## Y3Pd4In2 (C2/m)
r2SCAN meta-GGA results
heat of formation: -0.8 eV per atom

## Ti2Pt9Zn (P4/mmm)
r2SCAN meta-GGA results
heat of formation: -0.8 eV per atom

## C7H12AgN5S3 (P-1)
r2SCAN+rVV10 results
heat of formation: -0.1 eV per atom

## BaSrMg (Pnma)
r2SCAN meta-GGA results
heat of formation: 0.0 eV per atom

## BiHg2I2 (P-1)
r2SCAN+rVV10 results
heat of formation: -0.3 eV per atom

## KCa2NpBr8 (P2/m)
r2SCAN+rVV10 results
heat of formation: -2.1 eV per atom

## La3HfSe6 (Pnnm)
r2SCAN+rVV10 results
heat of formation: -2.1 eV per atom

## Mg2ZnNpO6 (R3)
r2SCAN meta-GGA results
heat of formation: -2.7 eV per atom